Calculated properties

CrRh₂Pt₃ (Fddd) / DFT-r2SCAN / n(Cr 3d) per atom summed over filled states: 4.9 / EF-referenced center of mass of the occupied Cr 3d partial DOS: -2.18 eV / n(Rh 4d) per atom summed over filled states: 8.2 / EF-referenced center of mass of the occupied Rh 4d partial DOS: -2.82 eV / n(Pt 5d) per atom summed over filled states: 8.9 / EF-referenced center of mass of the occupied Pt 5d partial DOS: -3.78 eV
NbV₃(PO₄)₆ (P1) / r2SCAN+U / n(Nb 4d) per atom summed over filled states: 2.5 / occupied Nb 4d band center relative to the valence band maximum: -5.75 eV / n(V 3d) per atom summed over filled states: 2.9 / occupied V 3d band center relative to the valence band maximum: -4.41 eV / n(P 3p) per atom summed over filled states: 1.0 / occupied P 3p band center relative to the valence band maximum: -6.28 eV
ZrVCu (Amm2) / DFT-r2SCAN / n(Zr 4d) per atom summed over filled states: 3.2 / EF-referenced center of mass of the occupied Zr 4d partial DOS: -1.68 eV / n(V 3d) per atom summed over filled states: 4.0 / EF-referenced center of mass of the occupied V 3d partial DOS: -1.37 eV / n(Cu 3d) per atom summed over filled states: 9.6 / EF-referenced center of mass of the occupied Cu 3d partial DOS: -3.46 eV
Cs2LiAmCl6 (Fm-3m) / r2SCAN+rVV10 / n(Cs 5p) per atom summed over filled states: 6.0 / occupied Cs 5p band center relative to the valence band maximum: -7.31 eV / n(Am 6d) per atom summed over filled states: 1.9 / n(Am 5f) per atom summed over filled states: 6.3 / occupied Am 5f band center relative to the valence band maximum: -0.67 eV / n(Cl 3p) per atom summed over filled states: 5.5
K2NaTiF6 (Immm) / r2SCAN+U / n(K 3p) per atom summed over filled states: 6.0 / occupied K 3p band center relative to the valence band maximum: -14.28 eV / n(Ti 3d) per atom summed over filled states: 2.0 / occupied Ti 3d band center relative to the valence band maximum: -3.86 eV / n(F 2p) per atom summed over filled states: 5.7 / occupied F 2p band center relative to the valence band maximum: -5.77 eV
TaNiRhIr (Pmmm) / DFT-r2SCAN / n(Ta 5d) per atom summed over filled states: 3.8 / EF-referenced center of mass of the occupied Ta 5d partial DOS: -3.77 eV / n(Ni 3d) per atom summed over filled states: 8.7 / EF-referenced center of mass of the occupied Ni 3d partial DOS: -2.19 eV / n(Rh 4d) per atom summed over filled states: 8.3 / EF-referenced center of mass of the occupied Rh 4d partial DOS: -3.30 eV
Sr3In2Ge4 (C2/m) / DFT-r2SCAN / n(Ge 4p) per atom summed over filled states: 3.3 / EF-referenced center of mass of the occupied Ge 4p partial DOS: -2.44 eV
Na2BeSnCl6 (R3) / r2SCAN+rVV10 / n(Sn 5s) per atom summed over filled states: 1.8 / occupied Sn 5s band center relative to the valence band maximum: -4.18 eV / n(Sn 5p) per atom summed over filled states: 1.5 / n(Cl 3p) per atom summed over filled states: 5.5 / occupied Cl 3p band center relative to the valence band maximum: -2.55 eV